With HSE06 band edges on the r²SCAN+rVV10 line-up, we obtain for (111)-oriented polar orthorhombic Hf$_{0.5}$Zr$_{0.5}$O$_2$ (space group Pca2_1) between short-circuited (0001)-oriented ruthenium electrodes (6 cation planes thick, ordered alloy, hcp Ru strained to fit the film, abrupt single-domain model, polarization counted from cubic fluorite, with Ge in place of all the outermost cations at its top interface, polarized away from the top interface) (remark: this method missed its lab check) an electron Schottky barrier height with polarization pointing away from the interface of 2.92 eV, an electron injection barrier at the electrode to which the polarization points of 2.47 eV, a hole injection barrier at the electrode from which the polarization points away of 2.73 eV and a p-type Schottky barrier with polarisation pointing towards the interface of 3.18 eV.